When C1 Mo1 N1 Ti2 W1 (Imm2) ((001)-plane biaxial strain: +1.5%) is calculated with SevenNet-l3i5 (machine-learned potential), the strain energy is 6.983 meV per atom and the mean in-plane normal stress in the tension-positive convention is 5.728 GPa.
We ran r²SCAN on MgPt (P2$_{1}$3) and found that its lattice parameter a is 5.040 angstrom, its density is 11.39 g cm⁻³, its mean NN distance is 2.645 angstrom and its d$_{min}$(Pt–any atom) is 2.645 angstrom. When MgPt (P213) is measured, a = 4.86 Å (B20).